First-principles data

PBE+D3(BJ) gives 3C-SiC [F-43m, No. 216] a calculated Eg^dir of 4.543 eV. Experiment gives it a smallest direct gap of 6.0 eV (3C, 298 K).
HSE06@PBE predicts that a (100)-oriented surface of HgZn2SeTe2 [Imm2, No. 44] (slab thickness = 6.4 Å) has a calculated Eg^dir of 2.033 eV.